Simulation summary

Formula  Symmetry  System  Method  Remark  Result
B11 TiAg  P4/nmm  -  EAM (force field)  -  lowest optical phonon at the zone centre (negative if imaginary) 84.42 cm⁻¹
Pd1 Sn2  Fm-3m  ε_[001] = +1.5%, uniaxial  PET-OMAD-S (machine-learned potential)  -  lowest optical phonon at the zone centre (negative if imaginary) 121.5 cm⁻¹
B20 RuGe  -  ε_[111] = +2%, uniaxial  DFT-PBEsol  -  lowest optical phonon at the zone centre (negative if imaginary) 116.5 cm⁻¹
Ag1 Al3 P2 Se2  P-4m2  -  DFT-PBEsol  -  lowest optical phonon at the zone centre (negative if imaginary) 37.17 cm⁻¹
S1 Tl2  P-3m1  same cell size and shape as Tl2Se  DFT (r2SCAN)  -  lowest optical phonon at the zone centre (negative if imaginary) 43.45 cm⁻¹
In1 Pd5  R32  -  DFT-PBEsol  -  lowest optical phonon at the zone centre (negative if imaginary) 81.70 cm⁻¹; resistivity from phonons at 300 K (in the basal plane) 6.698 μΩ cm; resistivity from phonons at 300 K (along c) 13.35 μΩ cm; electron-phonon coupling constant λ 0.142; electrons' mean free path at 300 K 15.17 nm
Sr2HfZrP4  P2/m  -  DFT-PBEsol  -  lowest optical phonon at the zone centre (negative if imaginary) 88.89 cm⁻¹
Hf2 In2 N1  R-3m  -  MACE-MPA-0 (machine-learned potential)  -  lowest optical phonon at the zone centre (negative if imaginary) 51.90 cm⁻¹
WNi2Al  P4/mmm  -  MACE-MPA-0 (machine-learned potential)  -  lowest optical phonon at the zone centre (negative if imaginary) 112.1 cm⁻¹
As1 Mg2 P3 Sn2  C2  -  DFT-PBEsol  -  lowest optical phonon at the zone centre (negative if imaginary) 73.02 cm⁻¹
Co1 Ge1 Ti1  P6_3/mmc  -  BEEF-vdW  -  lowest optical phonon at the zone centre (negative if imaginary) 67.88 cm⁻¹
Al4 Ga3 N7  R3m  -  PET-MAD-S 1.6+D3(BJ) (machine-learned potential)  -  lowest optical phonon at the zone centre (negative if imaginary) 78.89 cm⁻¹; mean lattice thermal conductivity at 300 K 120.7 W/(m K); lattice thermal conductivity across the c axis at 300 K 146.7 W/(m K); lattice thermal conductivity along the c axis at 300 K 68.76 W/(m K); mean lattice thermal conductivity at 300 K with a single isotope of each element 129.9 W/(m K)
Al2 P1 Sb1  P3m1  ε_[11-20] = -1.5%, uniaxial  DFT (r2SCAN)  -  lowest optical phonon at the zone centre (negative if imaginary) 74.96 cm⁻¹; mean lattice thermal conductivity at 300 K 36.40 W/(m K); lattice thermal conductivity across the c axis at 300 K 42.15 W/(m K); lattice thermal conductivity along the c axis at 300 K 24.90 W/(m K); mean lattice thermal conductivity at 300 K with a single isotope of each element 37.28 W/(m K)
Hg2SiGeP4  I-4  -  DFT-PBEsol  -  lowest optical phonon at the zone centre (negative if imaginary) 41.23 cm⁻¹
As3 In7 P3 Sb1  R3m  -  DFT-PBEsol  metallic, and in good metals electrons carry most of the heat; the lattice part leaves out scattering by electrons, so may be too high  lowest optical phonon at the zone centre (negative if imaginary) 23.47 cm⁻¹; mean lattice thermal conductivity at 300 K 9.515 W/(m K); lattice thermal conductivity across the c axis at 300 K 10.49 W/(m K); lattice thermal conductivity along the c axis at 300 K 7.569 W/(m K); mean lattice thermal conductivity at 300 K with a single isotope of each element 9.539 W/(m K)
Ru2 Sb2 Y1  I4/mmm  -  hybrid DFT (HSE06)  -  lowest optical phonon at the zone centre (negative if imaginary) 83.00 cm⁻¹